Computed values

- Si dangling bond (backed by three O) with Sb in place of the Si near the interface of SiO2 on Si0.5Ge0.5(001) strained to Si, z = 3.2 Å into amorphous SiO₂, with z = 0 at interface 2: HISS (remark: one site in one model; shallow levels aren't counted) stable charge state q for E_F anywhere in the Si₀.₅Ge₀.₅ band gap 0.00 e